Cu (space group Fm-3m), (110) surface, 6.3 Å film by revPBE => work function 3.95 eV; vs lab value: work function 4.7 eV (fcc, (110) face)
C49 titanium disilicide, (001)-oriented surface, film thickness 3.5 Å by PW91 => work function 4.35 eV; vs lab value: TiSi2 (Fddd): work function 4 eV (approximate mid-value of reported values)
Zn3SiGe2S9, free-standing 2D crystal by DFT-PBEsol (remark: doubtful) => work function 6.65 eV
Y2C2IBr (space group Cm), sheet, 1 layer by DFT (LDA) (remark: doubtful) => work function 4.83 eV
L10 CoPt, (110)-oriented surface, film thickness 9.5 Å by rVV10 => work function 5.32 eV
tetragonal MoGaAs (space group I4mm), (100)-oriented surface, film thickness 8.2 Å by DFT-r2SCAN => work function 4.53 eV
orthorhombic WMoGeSi3 (space group Amm2), (010)-oriented surface, film thickness 4.6 Å by DFT-PBEsol => work function 4.50 eV
hexagonal Au2AgSn (space group P-6m2), (11-20)-oriented surface, film thickness 6.3 Å by rev-vdW-DF2 => work function 4.70 eV